First-principles data

DFT (PBE) predicts that cubic Li4CoF7 (space group No. 216) ((001) biaxial strain, ε = -0.75%) (remark: doubtful) has a magnetic moment per atom of 0.33 Bohr magnetons per atom. PW91 predicts that trigonal Re2Se3Te (space group No. 156) (at the lattice parameters of W2Se3Te) has a magnetic moment per atom of 0.00 Bohr magnetons per atom. DFT (PBEsol) predicts that orthorhombic CaCdMn2Bi4 (space group No. 25) has a magnetic moment per atom of 0.02 Bohr magnetons per atom. LDA (VWN) predicts that cubic WCo (space group No. 221) has a magnetic moment per atom of 0.00 Bohr magnetons per atom.